{"formula": "NaCaPaS4", "sg": "Imma", "xc": "HSE06", "calculated energy gap [eV]": 2.87}